r²SCAN run on tetragonal InPt3Y2Si4 (P-4m2) finished: abs. cross section per particle volume (small sphere in water, 400–700 nm) = 14 μm²/μm³, abs. cross section per particle volume (small sphere in water, 700–1350 nm) = 7.8 μm²/μm³
r²SCAN+rVV10 run on Sr2Au4GeSb3 (P-4m2) finished: abs. cross section per particle volume (small sphere in water, 400–700 nm) = 17 μm²/μm³, abs. cross section per particle volume (small sphere in water, 700–1350 nm) = 8.0 μm²/μm³
r²SCAN run on tetragonal Pt5GeAs (P4/mmm) finished: abs. cross section per particle volume (small sphere in water, 400–700 nm) = 9.7 μm²/μm³, abs. cross section per particle volume (small sphere in water, 700–1350 nm) = 2.6 μm²/μm³
r²SCAN run on cubic AlCu4Sc (F-43m) finished: abs. cross section per particle volume (small sphere in water, 400–700 nm) = 15 μm²/μm³, abs. cross section per particle volume (small sphere in water, 700–1350 nm) = 1.7 μm²/μm³
r²SCAN run on tetragonal Ga4ZnCu3Sr2 (P-4m2) finished: abs. cross section per particle volume (small sphere in water, 400–700 nm) = 28 μm²/μm³, abs. cross section per particle volume (small sphere in water, 700–1350 nm) = 4.3 μm²/μm³
r²SCAN run on TaCo4Au (F-43m) finished: abs. cross section per particle volume (small sphere in water, 400–700 nm) = 12 μm²/μm³, abs. cross section per particle volume (small sphere in water, 700–1350 nm) = 4.1 μm²/μm³
r²SCAN run on orthorhombic Al2CuNi3 (Cmmm) finished: abs. cross section per particle volume (small sphere in water, 400–700 nm) = 21 μm²/μm³, abs. cross section per particle volume (small sphere in water, 700–1350 nm) = 4.6 μm²/μm³
r²SCAN run on LaMgB12 (P4/mmm) finished: abs. cross section per particle volume (small sphere in water, 400–700 nm) = 6.7 μm²/μm³, abs. cross section per particle volume (small sphere in water, 700–1350 nm) = 15 μm²/μm³
r²SCAN run on hexagonal Zr4SbN2S (P-6m2) finished: abs. cross section per particle volume (small sphere in water, 400–700 nm) = 18 μm²/μm³, abs. cross section per particle volume (small sphere in water, 700–1350 nm) = 4.4 μm²/μm³
r²SCAN run on trigonal Cr8MoTa3 (P3m1) finished: abs. cross section per particle volume (small sphere in water, 400–700 nm) = 7.5 μm²/μm³, abs. cross section per particle volume (small sphere in water, 700–1350 nm) = 3.2 μm²/μm³
r²SCAN run on rhombohedral ZnCo3Mg2 (R-3m) finished: abs. cross section per particle volume (small sphere in water, 400–700 nm) = 20 μm²/μm³, abs. cross section per particle volume (small sphere in water, 700–1350 nm) = 5.0 μm²/μm³
r²SCAN run on tetragonal Ni4Y2AsP3 (P-4m2) finished: abs. cross section per particle volume (small sphere in water, 400–700 nm) = 16 μm²/μm³, abs. cross section per particle volume (small sphere in water, 700–1350 nm) = 7.2 μm²/μm³
r²SCAN run on HfNbAg (P4/nmm) finished: abs. cross section per particle volume (small sphere in water, 400–700 nm) = 12 μm²/μm³, abs. cross section per particle volume (small sphere in water, 700–1350 nm) = 5.5 μm²/μm³
r²SCAN run on Ti3CSb (Cmcm) finished: abs. cross section per particle volume (small sphere in water, 400–700 nm) = 15 μm²/μm³, abs. cross section per particle volume (small sphere in water, 700–1350 nm) = 5.9 μm²/μm³
r²SCAN run on Zr2AuGa (P4/mmm) finished: abs. cross section per particle volume (small sphere in water, 400–700 nm) = 16 μm²/μm³, abs. cross section per particle volume (small sphere in water, 700–1350 nm) = 5.7 μm²/μm³
r²SCAN run on hexagonal Ga3RuNi2Sc3 (P-62m) finished: abs. cross section per particle volume (small sphere in water, 400–700 nm) = 13 μm²/μm³, abs. cross section per particle volume (small sphere in water, 700–1350 nm) = 7.0 μm²/μm³